Simulation summary

Sr2UZnO6 (space group Fm-3m)
functional: hybrid DFT (HSE06)
calculated bandgap energy: 3.69 eV

Co4AuSn5 (space group P4/mmm), on the lattice of Co4AuGa5
functional: DFT (PBEsol)
R(589 nm): 53.69 %
real refractive index (589 nm): 2.420
k at 589 nm: 3.034
real refractive index (193 nm): 2.626
k at 193 nm: 2.363

SnCu2Te3 (space group Imm2), under biaxial strain of +1.5% in the (010) plane
functional: DFT (PBEsol)
average volume per atom: 28.5 A^3/atom

C9H9ClO3 (space group P2_1), at 1.5 gigapascals
functional: rVV10
calculated Eg^dir: 2.784 eV

MoRb4S4 (space group P-43m)
functional: AM05
net magnetic moment μ: 0.22 μB per atom

C5FeO5 (space group C2/c), ε_biax = +2% in the (001) plane, all other strains zero
functional: rVV10
remark: doubtful
hole effective mass (harmonic mean over directions): 6.700 m0

YGe3 (space group Cmcm)
functional: r2SCAN+D3(BJ)-ATM
calculated bandgap energy: 0.00 eV

Zr6IrSb2 (space group P-62m), -2.4% biaxial strain in the (0001) plane
functional: DFT (r2SCAN)
average volume per atom: 21.4 A^3/atom